Computed values

Al3 Ni1 Y1 in Pnma, +1.5% [010] uniaxial strain by rVV10 -> average DOS within approximately ±0.4 eV of the Fermi level 0.453 states/eV per atom
Fe1 Ga3 in P4_2/mnm by HSE06 hybrid DFT -> calculated energy gap 0.96 eV
Mo1 Nb1 S4 in Pmma by rVV10 -> average DOS within approximately ±0.4 eV of the Fermi level 0.559 states/eV per atom, Voigt–Reuss–Hill shear modulus 27.77 GPa, Young's modulus E in the Hill approximation 71.06 GPa, frequency of the highest optical mode at Γ in the computed cell 399.4 cm⁻¹, total-energy difference E − E(ordered Pmmn) 0.924 meV/atom, Poisson's ratio (Voigt–Reuss–Hill average) 0.279
In2 S1 Te2 in R-3m by rev-vdW-DF2 -> mean atomic volume 28.1 Å3/atom
In2SnF4 in I4/mmm by rev-vdW-DF2 -> median energy of optical transitions 3.924 eV
Ag2 Ba1 Mn1 S4 in I222, +0.75% shear, axes [001] and [100] by DFT (PBEsol) -> calculated energy gap 0.00 eV
C20H20S2 in P-1, at 2 GPa by r2SCAN+D3(BJ) (remark: without LO-TO splitting) -> highest phonon wavenumber at q = 0 (without LO–TO splitting) 3223 cm⁻¹
NbV4Co in F-43m by DFT (PBEsol) -> minimum optical phonon frequency ω_min at the Γ point (imaginary modes negative) 146.7 cm⁻¹
cristobalite-type GeO2 in P4_12_12 by evGW@r2SCAN -> calculated energy gap 7.59 eV [observed: GeO2 (amorphous): optical gap 5.63 eV]
Ag2 Au1 Pd1 Sn6 in P2 by DFT (PBEsol) -> average DOS within approximately ±0.2 eV of the Fermi level 0.406 states/eV per atom
Pd3 Y2 Zn1 in P4/mmm by r2SCAN meta-GGA (remark: doubtful: the k-mesh, or the interpolation on it, may be too coarse) -> a-axis length 3.434 Å, c lattice constant 9.652 Å, mean NN distance 2.851 Å, minimum distance from Pd to its nearest neighbors 2.690 Å, first-shell Pd bond distance (max.) 3.002 Å
Mn2 Ni2 Pd1 Pt1 in P4/mmm by DFT (PBEsol) -> bulk elastic modulus 182 GPa
C1 Si7 Sn8 in R3m by r2SCAN meta-GGA -> a-axis length 4.166 Å, c lattice constant 82.34 Å, density ρ 4.662 g/cm3, mean NN distance 2.480 Å
Al3 Ca4 Rh1 in Pmm2 by AM05 -> average DOS within approximately ±0.2 eV of the Fermi level 0.634 states/eV per atom
Co5 Ir1 Ni1 in Cmmm by HSE06 hybrid DFT (remark: doubtful: it includes the strain energy of another functional's geometry) -> formation energy -0.06 eV per atom
Co4 Mg1 Zn3 in P4/mmm by HSE06 hybrid DFT -> formation energy -0.11 eV per atom